First-principles data

r2SCAN gives Nb<sub>4</sub>ZnGeC<sub>2</sub> (P-6m2) an average Bader volume of Nb of 13.6 Å3, an average Bader volume of Zn of 19.2 Å3, an average Bader volume of Ge of 19.4 Å3 and an average Bader volume of C of 11.4 Å3. HSE06 gives CePuPBr2 (P3m1) a calculated band gap of 0.00 eV.